We ran r²SCAN on triclinic Ag$_{2}$CdF$_{6}$ (space group P$\bar{1}$) and found that its NN Ag–F separation is 2.09 Å and its NN Cd–F separation is 2.26 Å.
We ran r²SCAN on MgMnAl9 (space group P63/mmc) and found that its electronic DOS at the Fermi energy is 0.48 per eV per atom.
When monoclinic BiCs (space group P2$_{1}$/c) is calculated with r²SCAN, the E$_{g}$ (r2SCAN, no SOC) is 0.48 eV.
We ran r2SCAN+SOC on orthorhombic CaNb$_{2}$S$_{4}$ (space group Pbcm) and found that its bandgap (r2SCAN, SOC included) is 0.76 eV.
When hexagonal Ge$_{2}$PPd$_{6}$ (space group P$\bar{6}$2m) is calculated with r²SCAN, the formation energy from the elements is -0.52 eV atom⁻¹.
We ran r²SCAN on tetragonal BaSrZn (space group I4mm) and found that its real part of the dielectric function at 633 nm is -8.7 and its imaginary dielectric function ε$_{2}$(633 nm) is 12.
When tetragonal Mo$_{5}$TaV$_{4}$ (space group P4/mmm) is calculated with r²SCAN, the unscreened plasma energy of the conduction electrons is 7.44 eV, the smallest eigenvalue of the unscreened plasma frequency tensor is 6.95 eV, the energy of the lowest plasmon mode is 11.12 eV, the localised surface plasmon Q factor (−ε$_{1}$/ε$_{2}$) for 633 nm light is 0.03, the percentage of solar radiation absorbed by an opaque slab is 33 % and the visible light transmittance of a 10 nm film is 15 %.
We ran r2SCAN+U on Ca2MnPuO6 (space group R-3) and found that its magnetic moment at the Mn site is 2.79 Bohr magnetons, its magnetic moment at the Pu site is 3.48 Bohr magnetons and its magnetic moment at the O site is -0.04 Bohr magnetons.
When monoclinic PtRhY$_{3}$ (space group P2$_{1}$/c) is calculated with r²SCAN, the DOS at the Fermi level (SOC included) is 0.69 per eV per atom and the spin-orbit-corrected cohesive energy E$_{coh}$ is 5.45 eV atom⁻¹.
We ran r²SCAN on hexagonal CoHfSn (space group P$\bar{6}$2m) and found that its elastic shear modulus is 80.1 GPa, its Young's modulus of elasticity is 204 GPa, its lateral contraction ratio ν is 0.27, its volumetric mass density is 11.4 g/cc, its bulk modulus B is 149 GPa and its universal elastic anisotropy index is 0.83.
We ran r²SCAN on Nb2V5W4 (space group P-1) and found that its CIE 1976 lightness is 80, its CIELAB red-green coordinate a* is 0.00, its yellowness (b*) is 2 and its CIELAB chroma C* is 2.
We ran r2SCAN+rVV10 on Tl2PbHfSe4 (space group C2/c) and found that its 46 component of the elastic stiffness tensor in Voigt notation is 11.6 GPa.
We ran r²SCAN on triclinic silver lanthanum tungstate (space group P$\bar{1}$) and found that its effective electron mass at 20° to the [10$\bar{1}$] direction is 1.2 m₀, its electron effective mass m$_{e}$* (14° off the b-axis) is 1.4 m₀ and its effective electron mass at 5° to the [1$\bar{1}$1] direction is 5.0 m₀.
We ran r²SCAN on trigonal Ba$_{3}$InO$_{9}$Te$_{2}$ (space group P$\bar{3}$m1) and found that its ratio of absorption cross-section to particle volume for a small sphere suspended in water at wavelengths of 400 to 700 nm is 11 μm²/μm³ and its ratio of absorption cross-section to particle volume for a small sphere suspended in water at wavelengths of 700 to 1350 nm is 5.8 μm²/μm³.
When tetragonal Au$_{2}$La$_{5}$Sn (space group I4/mcm) is calculated with r²SCAN, the magnetic moment per atom is 0.14 μB per atom.
When tetragonal AlFe$_{5}$Zn$_{2}$ (space group I4/mmm) is calculated with r²SCAN, the ratio of absorption cross-section to particle volume for a small sphere suspended in water at wavelengths of 400 to 700 nm is 19 μm²/μm³ and the ratio of absorption cross-section to particle volume for a small sphere suspended in water at wavelengths of 700 to 1350 nm is 4.4 μm²/μm³.
When monoclinic Ag$_{4}$La$_{3}$Zn$_{2}$ (space group C2/m) is calculated with r²SCAN, the V$_{zz}$ at the Zn nucleus is 8.65 ×10²¹ V/m², the η of the EFG at Zn is 0.00, the absolute value of the nuclear quadrupole coupling constant of zinc is 25.5 MHz and the frequency of the uppermost Zn NQR line is 7.66 MHz.
When tetragonal Au$_{4}$ScZn$_{3}$ (space group P4/mmm) is calculated with r²SCAN, the mean atoms-in-molecules (AIM) basin volume for Sc is 10.1 Å3, the mean atoms-in-molecules (AIM) basin volume for Au is 21.6 Å3 and the mean atoms-in-molecules (AIM) basin volume for Zn is 12.1 Å3.
When orthorhombic BeCl$_{4}$Ge (space group Cmcm) is calculated with HSE, the calculated direct gap E$_{g}$^dir is 4.96 eV and the calculated energy gap including spin-orbit interaction is 4.89 eV.
When Y6Mg23Ga (space group Fm-3m) is calculated with r²SCAN, the formation energy from the elements is -0.13 eV atom⁻¹.
When trigonal EuO$_{6}$PdTe (space group P312) is calculated with r²SCAN, the V$_{zz}$ at the Te nucleus is 3.59 ×10²¹ V/m², the η of the EFG at Te is 0.31, the V$_{zz}$ at the O nucleus is -12.2 ×10²¹ V/m², the η of the EFG at O is 0.61, the absolute value of the nuclear quadrupole coupling constant of oxygen is 7.52 MHz and the frequency of the uppermost O NQR line is 2.12 MHz.
When C23H14Br2O (space group P-1) is calculated with r2SCAN+rVV10, the C 2p PDOS per atom integrated over occupied states is 2.8, the centroid of the occupied C 2p PDOS (E$_{VBM}$ = 0) is -4.90 eV, the H 1s PDOS per atom integrated over occupied states is 0.7, the centroid of the occupied H 1s PDOS (E$_{VBM}$ = 0) is -5.89 eV, the O 2p PDOS per atom integrated over occupied states is 4.6 and the centroid of the occupied O 2p PDOS (E$_{VBM}$ = 0) is -3.46 eV.
When monoclinic BiGe$_{2}$LiO$_{6}$ (space group C2/c) is calculated with r2SCAN shifted to the HSE06 gap+SOC, the long-wavelength refractive index is 1.94, the ion-clamped dielectric constant is 3.76, the refractive index n (λ = 589 nm) is 2.00, the long-wavelength birefringence is 0.054, the optical birefringence at 589 nm is 0.055 and the Abbe value is 21.
When orthorhombic Au$_{5}$PdZn$_{2}$ (space group Pbam) is calculated with r²SCAN, the V$_{zz}$ at the Pd nucleus is -4.28 ×10²¹ V/m², the η of the EFG at Pd is 0.01, the absolute value of the nuclear quadrupole coupling constant of palladium is 68.4 MHz, the frequency of the uppermost Pd NQR line is 20.5 MHz, the V$_{zz}$ at the Zn nucleus is -0.33 ×10²¹ V/m² and the η of the EFG at Zn is 0.40.